Simulation summary

GaIn₂BNP₃ (space group P1, no. 1), -2% biaxial strain in the (010) plane
functional: r²SCAN
atomic volume: 17 Å^3/atom

SnRh₇ (space group Fm3̄m, no. 225)
functional: GGA-PBEsol
cell length a: 7.682 angstrom
crystal density: 12.29 g/cm3
mean nearest-neighbour distance: 2.716 angstrom

B₂PAs (space group P3m1, no. 156), +1.2% biaxial strain in the (0001) plane
functional: GFN1-xTB (tight binding)
strain energy: 4.580 meV per atom
mean in-plane stress (negative in compression): 4.754 GPa

Mo3Co3Cu (space group R3m), at 4 GPa
functional: GGA-PBEsol
(V − V0)/V0: -1.684 %

COSe (space group R3m, no. 160), +1.5% biaxial strain in the (10-10) plane
functional: HSE06+D3
atomic volume: 26 Å^3/atom

Ca2CuAgNiO2S2 (space group I-4m2)
functional: GGA-PBEsol
near-Fermi-level density of states (DOS, window half-width ≈ 0.2 eV): 0.369 states/eV per atom
spin polarisation near the Fermi level: -57.92 %
maximum local spin moment: 0.269 Bohr magnetons

In2ZnN (space group Cmcm), -1.5% uniaxial strain along [100]
functional: GGA-PBEsol
near-Fermi-level density of states (DOS, window half-width ≈ 0.2 eV): 0.213 states/eV per atom
strain energy: 1.589 meV per atom
uniaxial tensile stress (negative in compression): -1.934 GPa

Ga₄ZnMn₅ (space group P4/mmm, no. 123), +2.4% biaxial strain in the (001) plane
functional: GGA-PBEsol
atomic volume: 13 Å^3/atom